Simulation summary

- Zr4Sb3 (space group I-43d): DFT-r2SCAN (remark: metallic, and in good metals electrons carry most of the heat) Pugh ratio (K/G) 1.86, longitudinal speed of sound 5.03 km s⁻¹, transverse speed of sound 2.82 km s⁻¹, average sound velocity 3.14 km s⁻¹, Debye temperature (Θ<sub>D</sub>) 328 K, minimum lattice thermal conductivity κ<sub>min</sub> 0.73 W/m·K
- Ba3Pt2Bi3 (space group Cmcm): r2SCAN+rVV10 intraband plasma frequency 2.41 eV, RMS Fermi velocity 4.49 ×10⁵ m/s, resistivity–mean free path product (ρλ) 39.4 ×10⁻¹⁶ Ω m², minimum plasma frequency 2.01 eV, max. plasma freq. 2.90 eV, ρλ product along the best axis 28.3 ×10⁻¹⁶ Ω m²
- Ga<sub>2</sub>Pd<sub>2</sub>MgLa (space group No. 164): DFT-r2SCAN hyperbolic bandwidth 0.00 eV, mean imaginary part of the interband dielectric function from 800 to 2500 nm 31
- CsPu(AsO4)2 (space group P-3): DFT-HSE06 calculated energy gap 2.6 eV